Calculated properties

| crystal | system | functional | remark | result |
|---|---|---|---|---|
| GaAs | Cu–vacancy complex (Cu_Ga–Vac_As), charge -1, atom: As with 1 Cu at 2.30 Å and 3 Ga at 2.41 to 2.43 Å, 2.3 Å from the defect | PBEsol ΔSCF on r2SCAN geometries | such values missed their lab check; one k-point can split like atoms by about 0.3 eV | ΔEB(As 3d) relative to the perfect crystal -0.65 eV |
| CuAu-type In0.5Ga0.5As | Si–H complex (Si_In–H_i), In and Ga in alternate (001) planes (the real alloy is mostly random), charge 0, atom: As with 1 Si at 2.39 Å, 2 Ga at 2.51 to 2.52 Å and 1 In at 2.65 Å, 2.4 Å from the defect | r2SCAN ΔSCF | such values missed their lab check; one k-point can split like atoms by about 0.3 eV | ΔEB(As 3d) relative to the perfect crystal 0.26 eV; As 3d initial-state CLS vs. defect-free bulk 0.26 eV; final-state relaxation contribution to the As 3d BE shift from the perfect-lattice value 0.00 eV |
| Al2O3 on arsenic-terminated (001) In0.5Ga0.5As | As atom (bonded to 1 Ga at 2.45 Å, 1 Al at 2.58 Å and 1 In at 2.67 Å; 1.7 Å from the defect's centre; 0.8 Å into the In0.5Ga0.5As from the interface) at an As dangling bond (backed by one Al, one Ga and one In) with added F (charge -2; 0.1 Å into the In0.5Ga0.5As from the interface) in a stack | r2SCAN ΔSCF on HSE06 geometries | atoms' shifts narrowly missed their lab check; one small model of the interface; the alloy is an ordered stand-in; the passivant doesn't stay bonded at the defect; the defect has rebonded away from its first site | As 3d XPS chemical shift relative to the average binding energy inside defect-free In0.5Ga0.5As -0.84 eV |
| AlAs | Se-for-As substitution, charge +1, atom: As with 4 Al at 2.44 to 2.47 Å, 4.0 Å from the defect | PBEsol ΔSCF on r2SCAN geometries | such values missed their lab check; one k-point can split like atoms by about 0.3 eV | ΔEB(As 3d) relative to the perfect crystal 0.34 eV |